Simulation summary

hydroxylated m-HfO$_2$($\bar{1}$11), OH_t = 2.3 nm⁻² and OH_br = 2.3 nm⁻² (t = terminal, br = bridging), reaction O-H* + O-Zr(NMe2)3* → (O)2Zr(NMe2)2* + HNMe2 (later ligand exchange; following O-H* + Zr(NMe2)4 → O-Zr(NMe2)3* + HNMe2; the grafted Zr is bonded to two O of the surface), surface cell area 1.31 nm² by r2SCAN+rVV10 (remark: this method missed its lab check on barriers; other bonds change too) -> reverse activation energy from the adsorbed products 0.78 eV
near-interfacial oxygen vacancy in the HfSiO$_4$/Si(001) system, 2.7 Å into the amorphous HfSiO4 from interface 1, the upper (001) face of Si against HfSiO4, total charge 0, reaction: the O vacancy + H2 → 2 H on its cations by r2SCAN+rVV10 (remark: one path at one site in one model; the end differs between HSE06 and r2SCAN; not checked against measurements) -> reverse activation energy 1.10 eV, energy change of the reaction (products minus reactants) -0.47 eV
hydroxylated (101) surface of α-cristobalite SiO$_2$, 4.9 OH nm⁻², all single silanols, reaction O-MoCl4* + H2O2 → O-MoCl3(OOH)* + HCl (co-reactant's ligand exchange; following O-H* + MoCl5 → O-MoCl4* + HCl; the grafted Mo is bonded to one O of the surface), surface cell area 1.63 nm² by r2SCAN+rVV10 (remark: this method missed its lab check on barriers; a lower path may exist; other bonds change too; the saddle may be that of another motion) -> reverse activation energy from the adsorbed products 0.29 eV, energetic span of the reaction path, desorption included (largest rise from any state to a later one) 1.11 eV
hydroxylated α-Al2O3(0001), with 15.3 bridging OH per nm², etch step *Al + *OH + HF(g) + HF(g) → *Al-F + HF(g) + H2O(g) (HF turning OH into H2O, with a second HF as the proton's relay), 1.37 nm² cell by HSE06-D3(BJ)//r2SCAN+rVV10 (remark: not checked against measurements; a barrierless path may exist; a higher saddle may lie on the way; a lower path may exist; a surface atom is also pulled from its site; the saddle covers only a later part of the step; the saddle covers only part of the step) -> reverse activation energy from the adsorbed products 0.55 eV
dangling bond on a Si atom back-bonded to three Si, near the interface between SiO$_2$ and Si-strained Si$_{0.75}$Ge$_{0.25}$(001), 0.8 Å into the Si0.75Ge0.25 from interface 2, total charge 0, reaction: Si-F → bare Si + F in a nearby bond by RPBE (remark: one path at one site in one model; the bonds that change differ from those named; the products have a lower arrangement; not checked against measurements) -> reverse activation energy 0.11 eV, energy change of the reaction (products minus reactants) 2.12 eV